Relaxed structures from a DFT study of the ligand transfer F* + Al(CH3)3 → CH3* + AlF(CH3)2, which hands CH3 to a top Al atom (originally bonded to 2 O and 2 F; already with 1 CH3 in place of as many F) on fluorinated α-Al2O3(0001), with 10.2 F per nm²

They can include metastable forms and reference structures, such as a clean host or a free molecule. Learned potentials proposed many of the starting structures, and made any amorphous part.

A slab (Al57C4F27H12O70), relaxed in r2SCAN+rVV10 with the first 42 atoms held:
170
Lattice="12.5758 0 0 -6.2879 10.891 0 0 0 30" pbc="T T F"
F 8.126 1.446 6.001
F 3.639 3.002 6.001
F -0.848 4.56 6
F 7.23 6.113 6.001
F 2.74 7.672 6
F -1.755 9.225 6
F 6.331 10.783 6
Al 0.031 0.167 7.603
Al 8.114 1.724 7.604
Al 3.624 3.28 7.603
Al -0.867 4.836 7.604
Al 7.217 6.391 7.604
Al 2.726 7.947 7.604
Al -1.766 9.503 7.603
F 8.436 0.029 8.319
F 3.944 1.584 8.319
F -0.547 3.14 8.318
F 7.538 4.697 8.318
F 3.046 6.253 8.318
F -1.445 7.808 8.318
F 6.639 9.364 8.318
O 11.106 0.622 8.385
O 1.325 1.072 8.357
O 6.614 2.178 8.385
O 9.409 2.628 8.357
O 2.123 3.734 8.385
O 4.918 4.184 8.357
O -2.368 5.29 8.385
O 0.427 5.74 8.357
O 5.716 6.846 8.385
O -4.065 7.295 8.357
O 1.225 8.402 8.385
O 4.02 8.852 8.357
O -3.267 9.957 8.384
O -0.472 10.407 8.357
Al 5.508 1.033 9.221
Al 1.017 2.589 9.221
Al 9.102 4.145 9.221
Al 4.61 5.701 9.221
Al 0.118 7.257 9.221
Al -4.372 8.813 9.221
Al 3.712 10.369 9.221
Al 2.663 0.47 9.543
Al 10.747 2.025 9.54
Al 6.254 3.58 9.544
Al 1.766 5.138 9.541
Al -2.727 6.695 9.542
Al 5.359 8.25 9.544
Al 0.864 9.804 9.545
O 4.289 0.111 10.467
O 6.813 0.523 10.485
O 9.609 0.9 10.465
O -0.207 1.672 10.456
O 2.324 2.088 10.48
O 5.118 2.456 10.468
O 7.882 3.221 10.467
O 10.405 3.639 10.488
O 0.628 4.016 10.466
O 3.392 4.78 10.468
O 5.916 5.196 10.49
O 8.713 5.567 10.468
O -1.1 6.333 10.471
O 1.424 6.75 10.49
O 4.223 7.124 10.471
O 6.986 7.884 10.469
O -3.066 8.3 10.489
O -0.274 8.677 10.472
O 2.493 9.442 10.469
O 5.016 9.863 10.485
O -4.761 10.233 10.463
Al 0.019 0.017 11.292
Al 8.096 1.561 11.291
Al 3.608 3.119 11.296
Al -0.884 4.677 11.292
Al 7.205 6.232 11.292
Al 2.711 7.79 11.297
Al -1.788 9.348 11.305
Al 5.364 1.025 11.829
Al 0.889 2.592 11.811
Al 8.969 4.138 11.819
Al 4.48 5.7 11.82
Al -0.015 7.256 11.821
Al -4.505 8.812 11.829
Al 3.585 10.362 11.82
O 8.359 0.133 12.65
O 11.154 0.51 12.629
O 1.095 0.952 12.612
O 6.662 2.065 12.621
O 9.187 2.482 12.649
O -0.624 3.256 12.645
O 2.17 3.635 12.629
O 4.696 4.045 12.648
O -2.322 5.181 12.631
O 5.765 6.741 12.642
O 1.272 8.291 12.635
O 6.553 9.469 12.632
O -3.206 9.838 12.619
O -0.694 10.259 12.649
O 3.852 1.691 12.654
O 7.456 4.801 12.652
O 0.205 5.6 12.658
O 2.97 6.364 12.658
O 8.29 7.15 12.663
O -1.524 7.913 12.669
O 3.802 8.707 12.658
Al 2.7 0.553 13.612
Al 10.821 2.117 13.563
Al 6.314 3.668 13.577
Al 1.834 5.238 13.578
Al -2.658 6.793 13.58
Al 5.447 8.36 13.59
Al 0.925 9.905 13.577
Al 12.491 0.004 13.887
Al 7.961 1.547 13.882
Al 3.481 3.113 13.885
Al -1.011 4.667 13.883
Al 7.069 6.225 13.881
Al 2.584 7.788 13.889
Al -1.939 9.346 13.907
F -4.801 10.443 14.64
O 6.861 0.413 14.731
O 2.374 2 14.742
O 10.462 3.521 14.726
O 5.973 5.082 14.738
O 1.474 6.646 14.745
O 5.08 9.756 14.739
F 9.531 1.009 14.812
O -0.429 1.523 14.754
F 5.052 2.585 14.783
O 7.655 3.061 14.758
F 0.547 4.122 14.821
O 3.173 4.636 14.765
F 8.64 5.642 14.805
O -1.327 6.173 14.773
F 4.143 7.234 14.826
O 6.778 7.729 14.799
O -3.019 8.187 14.781
F -0.349 8.788 14.814
O 2.274 9.298 14.768
O -2.206 10.864 14.768
Al 0.865 2.419 15.506
Al 8.959 3.944 15.492
Al 4.469 5.542 15.498
Al -0.036 7.101 15.498
Al 3.573 10.212 15.499
Al 5.371 0.863 15.575
Al -4.465 8.335 15.789
F -4.745 9.713 16.87
F 0.854 2.637 17.127
F 8.95 4.093 17.121
F 4.52 5.787 17.117
H 7.577 6.276 17.131
H -3.263 6.635 17.078
F -0.124 7.357 17.114
F 3.558 10.454 17.116
C 8.333 7.033 17.361
C 5.374 1.188 17.465
H 6.126 1.935 17.736
H 4.406 1.555 17.817
H 5.604 0.287 18.039
H 5.391 8.085 18.328
H 8.415 6.915 18.456
Al -4.753 8.857 18.489
H -2.251 9.196 18.884
C 5.985 8.657 19.048
H 5.49 9.625 19.167
C -3.166 9.429 19.437
H -3.17 10.509 19.613
H 5.9 8.136 20.005
H -3.072 8.953 20.417

A slab (Al57C4F27H12O70), relaxed in r2SCAN+rVV10 with the first 42 atoms held:
170
Lattice="12.5758 0 0 -6.2879 10.891 0 0 0 30" pbc="T T F"
F 8.126 1.446 6.001
F 3.639 3.002 6.001
F -0.848 4.56 6
F 7.23 6.113 6.001
F 2.74 7.672 6
F -1.755 9.225 6
F 6.331 10.783 6
Al 0.031 0.167 7.603
Al 8.114 1.724 7.604
Al 3.624 3.28 7.603
Al -0.867 4.836 7.604
Al 7.217 6.391 7.604
Al 2.726 7.947 7.604
Al -1.766 9.503 7.603
F 8.436 0.029 8.319
F 3.944 1.584 8.319
F -0.547 3.14 8.318
F 7.538 4.697 8.318
F 3.046 6.253 8.318
F -1.445 7.808 8.318
F 6.639 9.364 8.318
O 11.106 0.622 8.385
O 1.325 1.072 8.357
O 6.614 2.178 8.385
O 9.409 2.628 8.357
O 2.123 3.734 8.385
O 4.918 4.184 8.357
O -2.368 5.29 8.385
O 0.427 5.74 8.357
O 5.716 6.846 8.385
O -4.065 7.295 8.357
O 1.225 8.402 8.385
O 4.02 8.852 8.357
O -3.267 9.957 8.384
O -0.472 10.407 8.357
Al 5.508 1.033 9.221
Al 1.017 2.589 9.221
Al 9.102 4.145 9.221
Al 4.61 5.701 9.221
Al 0.118 7.257 9.221
Al -4.372 8.813 9.221
Al 3.712 10.369 9.221
Al 2.665 0.472 9.545
Al 10.745 2.024 9.544
Al 6.254 3.581 9.544
Al 1.765 5.137 9.54
Al -2.728 6.692 9.542
Al 5.36 8.25 9.541
Al 0.866 9.807 9.542
O 4.29 0.105 10.47
O 6.814 0.52 10.488
O 9.608 0.898 10.471
O -0.201 1.663 10.47
O 2.322 2.084 10.487
O 5.118 2.453 10.463
O 7.882 3.223 10.466
O 10.407 3.634 10.483
O 0.628 4.011 10.466
O 3.385 4.787 10.455
O 5.917 5.201 10.479
O 8.712 5.568 10.467
O -1.1 6.331 10.468
O 1.421 6.752 10.491
O 4.22 7.129 10.467
O 6.986 7.892 10.468
O -3.066 8.306 10.492
O -0.269 8.677 10.469
O 2.492 9.444 10.471
O 5.018 9.861 10.49
O -4.759 10.235 10.471
Al 0.018 0.01 11.298
Al 8.092 1.568 11.307
Al 3.612 3.13 11.295
Al -0.886 4.67 11.285
Al 7.2 6.231 11.293
Al 2.71 7.791 11.293
Al -1.777 9.346 11.295
Al 5.375 1.032 11.834
Al 0.895 2.575 11.823
Al 8.953 4.134 11.824
Al 4.479 5.707 11.81
Al -0.011 7.251 11.815
Al -4.502 8.814 11.821
Al 3.578 10.37 11.819
O 11.155 0.51 12.633
O 3.861 1.687 12.642
O 6.674 2.064 12.613
O 9.185 2.484 12.649
O -0.626 3.241 12.648
O 2.172 3.621 12.629
O 4.685 4.069 12.604
O -2.323 5.173 12.619
O 2.965 6.371 12.647
O 5.762 6.75 12.626
O 8.289 7.154 12.646
O 1.268 8.293 12.642
O -3.215 9.849 12.645
O 8.357 0.136 12.662
O 1.11 0.924 12.661
O 7.446 4.806 12.655
O 0.205 5.595 12.655
O -1.52 7.909 12.654
O 3.796 8.715 12.658
O 6.563 9.475 12.657
O -0.693 10.254 12.66
Al 2.769 0.572 13.618
Al 10.8 2.115 13.576
Al 6.283 3.671 13.606
Al 1.845 5.223 13.561
Al -2.671 6.781 13.559
Al 5.427 8.353 13.581
Al 0.934 9.919 13.577
Al 12.472 0.011 13.889
Al 7.923 1.561 13.913
Al 3.511 3.112 13.894
Al -1.018 4.646 13.868
Al 7.067 6.231 13.883
Al 2.587 7.786 13.886
Al -1.914 9.338 13.89
F 5.087 2.699 14.632
O 2.381 1.978 14.738
O 10.456 3.522 14.733
O 5.966 5.12 14.74
O 1.485 6.633 14.744
O -3.008 8.177 14.733
O 5.067 9.761 14.743
O 6.846 0.405 14.768
F 9.532 1.015 14.794
O -0.422 1.52 14.768
O 7.669 3.087 14.765
F 0.547 4.124 14.806
O 3.164 4.639 14.751
F 8.64 5.681 14.8
O -1.345 6.15 14.754
F 4.141 7.238 14.812
O 6.771 7.752 14.764
F -0.351 8.717 14.824
O 2.266 9.289 14.781
F -4.836 10.344 14.824
O -2.19 10.815 14.825
Al -0.041 7.041 15.43
Al 0.878 2.431 15.503
Al 8.957 3.987 15.504
Al 4.46 5.528 15.515
Al -4.505 8.651 15.503
Al 3.562 10.224 15.501
Al 5.414 0.6 15.88
H 0.535 9.856 16.66
H 4.093 2.57 16.905
F 0.875 2.707 17.113
F 8.95 4.242 17.118
F 4.419 5.794 17.125
F -0.14 7.109 17.11
F -4.437 8.908 17.116
F 3.477 10.542 17.101
C 4.977 1.989 17.181
H -1.27 9.658 17.157
H 5.802 2.702 17.3
C -0.242 9.931 17.415
H 2.669 7.954 17.707
H -0.14 10.769 18.095
H 4.773 1.582 18.174
Al 0.271 8.313 18.571
C 2.188 8.01 18.692
H 2.418 7.065 19.193
H 2.715 8.798 19.235
H -2.075 7.908 19.535
C -1.053 7.889 19.926
H -0.891 6.899 20.362
H -1.023 8.602 20.756

A slab (Al57C4F27H12O70), relaxed in r2SCAN+rVV10 with the first 42 atoms held:
170
Lattice="12.5758 0 0 -6.2879 10.891 0 0 0 30" pbc="T T F"
F 8.126 1.446 6.001
F 3.639 3.002 6.001
F -0.848 4.56 6
F 7.23 6.113 6.001
F 2.74 7.672 6
F -1.755 9.225 6
F 6.331 10.783 6
Al 0.031 0.167 7.603
Al 8.114 1.724 7.604
Al 3.624 3.28 7.603
Al -0.867 4.836 7.604
Al 7.217 6.391 7.604
Al 2.726 7.947 7.604
Al -1.766 9.503 7.603
F 8.436 0.029 8.319
F 3.944 1.584 8.319
F -0.547 3.14 8.318
F 7.538 4.697 8.318
F 3.046 6.253 8.318
F -1.445 7.808 8.318
F 6.639 9.364 8.318
O 11.106 0.622 8.385
O 1.325 1.072 8.357
O 6.614 2.178 8.385
O 9.409 2.628 8.357
O 2.123 3.734 8.385
O 4.918 4.184 8.357
O -2.368 5.29 8.385
O 0.427 5.74 8.357
O 5.716 6.846 8.385
O -4.065 7.295 8.357
O 1.225 8.402 8.385
O 4.02 8.852 8.357
O -3.267 9.957 8.384
O -0.472 10.407 8.357
Al 5.508 1.033 9.221
Al 1.017 2.589 9.221
Al 9.102 4.145 9.221
Al 4.61 5.701 9.221
Al 0.118 7.257 9.221
Al -4.372 8.813 9.221
Al 3.712 10.369 9.221
Al 2.661 0.469 9.545
Al 10.746 2.025 9.543
Al 6.256 3.581 9.54
Al 1.763 5.136 9.543
Al -2.725 6.694 9.541
Al 5.358 8.251 9.542
Al 0.868 9.807 9.544
O 4.288 0.108 10.469
O 6.813 0.527 10.484
O 9.611 0.898 10.464
O -0.202 1.667 10.469
O 2.32 2.079 10.486
O 5.118 2.455 10.465
O 7.878 3.229 10.456
O 10.409 3.643 10.481
O 0.627 4.012 10.469
O 3.389 4.778 10.467
O 5.913 5.195 10.488
O 8.713 5.572 10.468
O -1.099 6.334 10.47
O 1.424 6.75 10.491
O 4.222 7.123 10.468
O 6.984 7.889 10.471
O -3.066 8.305 10.489
O -0.268 8.678 10.469
O 2.494 9.441 10.469
O 5.018 9.856 10.49
O -4.765 10.233 10.472
Al 0.009 0.012 11.305
Al 8.101 1.573 11.294
Al 3.606 3.117 11.289
Al -0.884 4.674 11.296
Al 7.201 6.233 11.293
Al 2.714 7.79 11.291
Al -1.779 9.346 11.295
Al 5.382 1.026 11.823
Al 0.873 2.58 11.827
Al 8.969 4.148 11.813
Al 4.48 5.695 11.816
Al -0.011 7.256 11.82
Al -4.507 8.812 11.821
Al 3.579 10.368 11.829
O 8.35 0.132 12.633
O 11.167 0.505 12.62
O 3.864 1.692 12.644
O 6.665 2.066 12.624
O 9.179 2.508 12.611
O 2.167 3.62 12.627
O 4.694 4.041 12.644
O 7.457 4.81 12.648
O -2.321 5.191 12.63
O 2.967 6.359 12.649
O 5.763 6.738 12.631
O 1.274 8.296 12.642
O -3.22 9.846 12.632
O 1.103 0.927 12.657
O -0.636 3.246 12.661
O 0.206 5.597 12.653
O 8.29 7.156 12.658
O -1.521 7.919 12.656
O 3.798 8.706 12.663
O 6.56 9.47 12.668
O -0.691 10.26 12.651
Al 2.731 0.568 13.578
Al 10.773 2.109 13.608
Al 6.324 3.666 13.571
Al 1.832 5.229 13.568
Al -2.657 6.797 13.577
Al 5.426 8.348 13.579
Al 0.952 9.917 13.593
Al 12.432 0.007 13.906
Al 7.991 1.554 13.891
Al 3.484 3.105 13.879
Al -1.016 4.671 13.886
Al 7.073 6.221 13.883
Al 2.577 7.782 13.881
Al -1.906 9.351 13.887
F 9.57 1.11 14.64
O 6.868 0.418 14.733
O 2.376 1.973 14.737
O 10.458 3.555 14.745
O 5.97 5.079 14.727
O 1.481 6.633 14.737
O -3.015 8.203 14.742
O -0.418 1.524 14.775
F 5.046 2.578 14.785
O 7.656 3.077 14.753
F 0.552 4.126 14.814
O 3.161 4.617 14.756
F 8.632 5.678 14.822
O -1.316 6.192 14.769
F 4.147 7.196 14.806
O 6.759 7.73 14.772
F -0.346 8.792 14.816
O 2.286 9.279 14.807
O 5.062 9.743 14.777
F -4.845 10.345 14.82
O -2.215 10.86 14.76
Al 0.874 2.433 15.502
Al 8.947 3.974 15.506
Al 4.466 5.499 15.493
Al -0.019 7.104 15.497
Al -4.524 8.656 15.495
Al 5.373 0.861 15.57
Al 3.62 9.885 15.791
F 9.587 0.366 16.869
F 0.874 2.674 17.12
F 8.908 4.18 17.128
F 4.468 5.648 17.122
F 0.037 7.396 17.108
H 3.134 7.869 17.123
H 4.882 8.171 17.099
F -4.597 8.899 17.113
C 3.913 8.601 17.365
C 5.359 1.158 17.464
H 4.409 1.583 17.799
H 6.151 1.85 17.767
H 5.509 0.233 18.026
H 6.252 10.658 18.228
H 3.925 8.474 18.461
Al 3.71 10.493 18.482
C 11.796 0.149 18.935
H -0.675 1.238 18.944
H 1.312 9.802 19.032
C 2.083 10.402 19.525
H 7.943 0.503 19.699
H 5.813 10.684 19.923
H 2.253 9.957 20.509

A slab (Al56C2F26H6O70), relaxed in r2SCAN+rVV10 with the first 42 atoms held:
160
Lattice="12.5758 0 0 -6.2879 10.891 0 0 0 30" pbc="T T F"
F 8.126 1.446 6.001
F 3.639 3.002 6.001
F -0.848 4.56 6
F 7.23 6.113 6.001
F 2.74 7.672 6
F -1.755 9.225 6
F 6.331 10.783 6
Al 0.031 0.167 7.603
Al 8.114 1.724 7.604
Al 3.624 3.28 7.603
Al -0.867 4.836 7.604
Al 7.217 6.391 7.604
Al 2.726 7.947 7.604
Al -1.766 9.503 7.603
F 8.436 0.029 8.319
F 3.944 1.584 8.319
F -0.547 3.14 8.318
F 7.538 4.697 8.318
F 3.046 6.253 8.318
F -1.445 7.808 8.318
F 6.639 9.364 8.318
O 11.106 0.622 8.385
O 1.325 1.072 8.357
O 6.614 2.178 8.385
O 9.409 2.628 8.357
O 2.123 3.734 8.385
O 4.918 4.184 8.357
O -2.368 5.29 8.385
O 0.427 5.74 8.357
O 5.716 6.846 8.385
O -4.065 7.295 8.357
O 1.225 8.402 8.385
O 4.02 8.852 8.357
O -3.267 9.957 8.384
O -0.472 10.407 8.357
Al 5.508 1.033 9.221
Al 1.017 2.589 9.221
Al 9.102 4.145 9.221
Al 4.61 5.701 9.221
Al 0.118 7.257 9.221
Al -4.372 8.813 9.221
Al 3.712 10.369 9.221
Al 2.663 0.47 9.542
Al 10.747 2.025 9.543
Al 6.256 3.581 9.543
Al 1.764 5.138 9.542
Al -2.727 6.693 9.543
Al 5.357 8.249 9.543
Al 0.866 9.805 9.543
O 4.288 0.111 10.466
O 6.814 0.526 10.486
O 9.61 0.9 10.468
O -0.203 1.665 10.469
O 2.321 2.082 10.487
O 5.119 2.457 10.466
O 7.882 3.222 10.468
O 10.406 3.637 10.488
O 0.627 4.011 10.466
O 3.39 4.778 10.467
O 5.915 5.194 10.488
O 8.711 5.567 10.467
O -1.101 6.333 10.466
O 1.424 6.749 10.487
O 4.22 7.124 10.468
O 6.984 7.889 10.469
O -3.068 8.305 10.487
O -0.271 8.679 10.465
O 2.493 9.446 10.467
O 5.017 9.861 10.489
O -4.763 10.235 10.467
Al 0.015 0.01 11.294
Al 8.098 1.565 11.298
Al 3.608 3.122 11.294
Al -0.884 4.678 11.294
Al 7.202 6.233 11.296
Al 2.708 7.79 11.296
Al -1.781 9.346 11.295
Al 5.376 1.031 11.822
Al 0.885 2.586 11.82
Al 8.967 4.141 11.821
Al 4.477 5.699 11.819
Al -0.014 7.254 11.822
Al -4.503 8.809 11.821
Al 3.576 10.365 11.822
O 11.152 0.515 12.631
O 3.863 1.699 12.645
O 6.663 2.072 12.625
O 2.169 3.627 12.63
O 4.694 4.045 12.647
O -2.323 5.182 12.628
O 0.203 5.595 12.645
O 5.763 6.739 12.63
O -1.526 7.921 12.646
O 1.274 8.295 12.625
O -3.22 9.85 12.628
O -0.696 10.266 12.642
O 8.355 0.137 12.655
O 1.103 0.929 12.652
O 9.186 2.485 12.652
O -0.626 3.251 12.652
O 7.456 4.805 12.656
O 2.968 6.363 12.651
O 8.289 7.152 12.652
O 3.797 8.709 12.652
O 6.56 9.474 12.653
Al 2.738 0.571 13.578
Al 10.811 2.127 13.576
Al 6.314 3.676 13.586
Al 1.828 5.24 13.577
Al -2.652 6.797 13.579
Al 5.421 8.35 13.576
Al 0.921 9.903 13.588
Al 12.46 0.007 13.888
Al 7.958 1.557 13.892
Al 3.481 3.117 13.889
Al -1.015 4.679 13.887
Al 7.07 6.229 13.888
Al 2.567 7.783 13.891
Al -1.907 9.346 13.89
O 6.853 0.421 14.734
O 2.369 1.978 14.734
O 10.455 3.533 14.734
O 5.961 5.092 14.738
O 1.463 6.641 14.729
O -3.019 8.202 14.734
O 5.065 9.756 14.735
F 9.532 1.012 14.812
O -0.426 1.52 14.765
F 5.046 2.582 14.786
O 7.661 3.076 14.765
F 0.547 4.123 14.81
O 3.166 4.632 14.763
F 8.63 5.68 14.816
O -1.32 6.192 14.757
F 4.141 7.237 14.811
O 6.761 7.744 14.763
F -0.343 8.802 14.785
O 2.271 9.298 14.766
F -4.844 10.348 14.815
O -2.218 10.861 14.756
Al 0.868 2.432 15.505
Al 8.953 3.987 15.506
Al 4.457 5.544 15.507
Al -4.522 8.655 15.506
Al 3.563 10.209 15.506
Al 5.36 0.857 15.584
Al -0.028 7.08 15.582
F 0.865 2.69 17.117
F 8.938 4.228 17.12
F 4.433 5.786 17.121
F -4.521 8.902 17.119
F 3.541 10.449 17.121
C 5.335 1.152 17.475
C -0.051 7.379 17.473
H 4.373 1.547 17.812
H 6.108 1.861 17.786
H -1.015 7.772 17.81
H 0.723 8.088 17.781
H 5.51 0.228 18.034
H 0.125 6.455 18.029

A slab (Al57C4F27H12O70), relaxed in r2SCAN+rVV10 with the first 42 atoms held:
170
Lattice="12.5758 0 0 -6.2879 10.891 0 0 0 27.5" pbc="T T F"
F 8.126 1.446 6.001
F 3.639 3.002 6.001
F -0.848 4.56 6
F 7.23 6.113 6.001
F 2.74 7.672 6
F -1.755 9.225 6
F 6.331 10.783 6
Al 0.031 0.167 7.603
Al 8.114 1.724 7.604
Al 3.624 3.28 7.603
Al -0.867 4.836 7.604
Al 7.217 6.391 7.604
Al 2.726 7.947 7.604
Al -1.766 9.503 7.603
F 8.436 0.029 8.319
F 3.944 1.584 8.319
F -0.547 3.14 8.318
F 7.538 4.697 8.318
F 3.046 6.253 8.318
F -1.445 7.808 8.318
F 6.639 9.364 8.318
O 11.106 0.622 8.385
O 1.325 1.072 8.357
O 6.614 2.178 8.385
O 9.409 2.628 8.357
O 2.123 3.734 8.385
O 4.918 4.184 8.357
O -2.368 5.29 8.385
O 0.427 5.74 8.357
O 5.716 6.846 8.385
O -4.065 7.295 8.357
O 1.225 8.402 8.385
O 4.02 8.852 8.357
O -3.267 9.957 8.384
O -0.472 10.407 8.357
Al 5.508 1.033 9.221
Al 1.017 2.589 9.221
Al 9.102 4.145 9.221
Al 4.61 5.701 9.221
Al 0.118 7.257 9.221
Al -4.372 8.813 9.221
Al 3.712 10.369 9.221
Al 2.663 0.47 9.543
Al 10.747 2.025 9.539
Al 6.254 3.58 9.544
Al 1.766 5.138 9.541
Al -2.727 6.695 9.542
Al 5.359 8.251 9.544
Al 0.863 9.804 9.545
O 4.289 0.11 10.467
O 6.813 0.523 10.485
O 9.609 0.899 10.466
O -0.207 1.673 10.456
O 2.324 2.088 10.48
O 5.118 2.456 10.468
O 7.882 3.221 10.467
O 10.404 3.638 10.488
O 0.628 4.016 10.466
O 3.392 4.78 10.468
O 5.916 5.195 10.49
O 8.713 5.567 10.468
O -1.1 6.333 10.471
O 1.424 6.75 10.49
O 4.223 7.124 10.471
O 6.986 7.885 10.469
O -3.066 8.3 10.489
O -0.273 8.677 10.472
O 2.493 9.443 10.47
O 5.016 9.863 10.485
O -4.761 10.233 10.463
Al 0.019 0.018 11.292
Al 8.096 1.561 11.291
Al 3.608 3.119 11.296
Al -0.884 4.677 11.292
Al 7.205 6.232 11.292
Al 2.711 7.79 11.297
Al -1.788 9.348 11.305
Al 5.363 1.025 11.829
Al 0.888 2.592 11.811
Al 8.969 4.138 11.819
Al 4.48 5.7 11.82
Al -0.016 7.256 11.821
Al -4.505 8.812 11.829
Al 3.586 10.362 11.82
O 11.154 0.51 12.629
O 1.095 0.952 12.612
O 6.662 2.065 12.621
O 9.187 2.482 12.649
O -0.624 3.256 12.645
O 2.17 3.635 12.629
O 4.696 4.045 12.647
O -2.322 5.181 12.631
O 5.765 6.741 12.642
O 1.272 8.291 12.635
O 6.553 9.47 12.632
O -3.207 9.838 12.619
O -0.694 10.259 12.649
O 8.359 0.133 12.65
O 3.852 1.692 12.654
O 7.456 4.802 12.651
O 0.205 5.6 12.658
O 2.97 6.364 12.658
O 8.29 7.149 12.663
O -1.524 7.914 12.669
O 3.802 8.707 12.659
Al 2.699 0.554 13.612
Al 10.821 2.116 13.563
Al 6.314 3.668 13.577
Al 1.834 5.238 13.578
Al -2.658 6.793 13.58
Al 5.448 8.36 13.59
Al 0.924 9.905 13.577
Al 12.492 0.004 13.887
Al 7.961 1.548 13.881
Al 3.481 3.113 13.885
Al -1.011 4.667 13.883
Al 7.069 6.225 13.881
Al 2.584 7.789 13.889
Al -1.939 9.346 13.907
F -4.801 10.444 14.641
O 6.861 0.413 14.731
O 2.373 2 14.742
O 10.463 3.521 14.726
O 5.973 5.082 14.738
O 1.474 6.646 14.745
O 5.079 9.757 14.739
F 9.531 1.01 14.811
O -0.429 1.523 14.754
F 5.051 2.584 14.783
O 7.654 3.061 14.757
F 0.546 4.122 14.821
O 3.173 4.636 14.765
F 8.639 5.641 14.805
O -1.327 6.173 14.773
F 4.143 7.235 14.826
O 6.779 7.73 14.799
O -3.018 8.186 14.781
F -0.35 8.788 14.814
O 2.274 9.298 14.769
O -2.207 10.864 14.768
Al 0.865 2.419 15.506
Al 8.959 3.944 15.491
Al 4.469 5.542 15.497
Al -0.036 7.101 15.498
Al 3.573 10.213 15.498
Al 5.37 0.863 15.574
Al -4.463 8.332 15.791
F -4.731 9.714 16.871
F 0.855 2.633 17.127
F 8.949 4.094 17.121
F 4.52 5.786 17.116
H 7.569 6.272 17.132
H -3.271 6.63 17.087
F -0.126 7.36 17.112
F 3.563 10.455 17.115
C 8.323 7.03 17.363
C 5.368 1.181 17.466
H 6.116 1.93 17.744
H 4.397 1.541 17.817
H 5.601 0.277 18.034
H 5.388 8.047 18.331
H 8.4 6.918 18.458
Al -4.767 8.859 18.489
H -2.271 9.207 18.904
C 5.961 8.673 19.022
H 5.456 9.642 19.064
C -3.189 9.412 19.463
H -3.201 10.484 19.68
H 5.861 8.219 20.011
H -3.095 8.899 20.424
